ZnSe, molybdenum substituting for zinc by DFT-r2SCAN (remark: this charge state isn't settled) -> distance between Mo and its nearest neighbor Se in the +2 charge state 2.46 angstrom, off-centre displacement of the Mo atom at charge +2 0.07 angstrom, distance between Mo and its nearest neighbor Se in the +1 charge state 2.50 angstrom, off-centre displacement of the Mo atom at charge +1 0.11 angstrom
rhombohedral Bi<sub>2</sub>Se<sub>3</sub>, molybdenum substituting for bismuth by r²SCAN+rVV10 -> distance between Mo and its nearest neighbor Se in the 0 charge state 2.64 angstrom, off-centre displacement of the Mo atom at charge 0 0.26 angstrom